Simulation summary

Calculations on ScAlN2 [R3m] (-0.75% biaxial strain in the (10-10) plane) with PBEsol yield a strain perpendicular to the (10-10) plane of 0.635 %.